amorphous InGaZnO4 (cooled at 3 K/ps), Zn atom (neighbours O at 1.93, 1.95 and 2.03 Å; H at 1.65 Å; nearest metal Zn at 2.54 Å; 1.65 Å from the defect) at an O vacancy holding two H (charge 0; as two H on metals; the missing O was bonded to 1 In, 1 Ga and 1 Zn; nearest metals Zn at 2.1 Å, In at 2.1 Å, Zn at 2.7 Å, Ga at 3.0 Å and Ga at 3.1 Å) by r2SCAN (remark: such values missed their lab check; a learned potential made the glass) -> ⁶⁷Zn quadrupole coupling constant (C_Q) -14.0 MHz, electric-field-gradient (EFG) asymmetry η 0.68